DFT results

PBEsol run on hexagonal AlVN2H (P-6m2), neutral vanadium-on-Al antisite defect, +2% biaxial epitaxial strain on (0001) (ordered-phase indexing), 35-atom simulation cell, elemental phases as reference finished: defect formation enthalpy ΔH_f = -0.18 eV
WC run on tetragonal HfNi2Si2 (I4/mmm) finished: DOS within ~0.2 eV of E_F = 0.524 states/eV per atom
PET-OMAD-S (machine-learned potential) run on MoW2O9 (Cmmm) finished: Debye temperature (elastic) = 587.8 K
PBE0@PBE run on orthorhombic AlGa2P3 (Cmc2_1) finished: calculated minimum vertical band gap = 3.034 eV
MACE-MPA-0 (machine-learned potential) run on monoclinic niobium(IV) oxide (C2/m), (100) surface, 6.1 Å thick film finished: surface formation energy = 1.04 J m⁻²
PBE run on rhombohedral La2PbSnO6 (R-3), neutral missing O atom (V_O), 30-site supercell finished: maximum host-atom displacement = 0.403 Å
PBE run on open-framework elemental silicon (Si24) (Cmcm), neutral vacancy (V_Si) (site 1 of 3), 36-site supercell (remark: doubtful: the moment doesn't fit the electron count, so bands are partly filled on this k-mesh) finished: total spin moment per cell = 1.105 μB, highest spin magnetic moment among all atomic sites = 0.171 μB
SevenNet-0 (machine-learned potential) run on W3Ge2Si4 (Fmm2) (remark: without LO-TO splitting) finished: highest-frequency Γ mode without LO–TO splitting = 311 cm^-1
SevenNet-0 (machine-learned potential) run on orthorhombic NaLiH4O2Cl2 (Cmcm) (remark: doubtful: the cell and its end members may not have kept one structure) finished: mixing energy relative to LiH2OCl and NaH2OCl in the Cmcm structure = 4.097 meV per atom
PBEsol run on PdNiGe2 (Pmn21), (100) surface, 7.1 Å film (remark: doubtful: it includes the strain energy of another functional's geometry) finished: surface formation energy = 1.41 J m⁻²
LDA run on monoclinic Sb2As2Se3Te3 (Cm), neutral missing Sb atom (V_Sb) (site 1 of 2), 30-site supercell, all Δμ = 0 relative to the elemental phases (remark: doubtful: it includes the strain energy of another functional's geometry) finished: defect formation enthalpy ΔH_f = 1.99 eV
PBEsol run on monoclinic scandium orthotantalate (C2/m), (001) surface, 19.5 Å thick film finished: electron affinity = 3.31 eV